formula	system	method	ionization potential [eV]
BiSbSe₃	nanosheet	rev-vdW-DF2	5.8
ZrSSe	nanosheet	RPBE	5.8